{"compound": "monoclinic C16H6Cl2N4", "space_group": "P21/c", "system": "at p = 1.5 GPa", "method": "r2SCAN+D4", "computed Eg^dir [eV]": 1.684}
{"compound": "TaMnIrNi", "space_group": "Pmmm", "method": "WC", "average volume per atom [Å³ per atom]": 13.3}